DFT results

Crystal; Space group; Case; Theory; Remark; ΔH relative to the NaCl-type structure [meV atom⁻¹]
tin(II) sulfide; P6₃mc; at 1.5 GPa; B1WC; doubtful: it includes the strain energy of another functional's geometry; 201.2
alpha-germanium monoselenide; -; at 2 GPa; N12; doubtful: it includes the strain energy of another functional's geometry; -32.10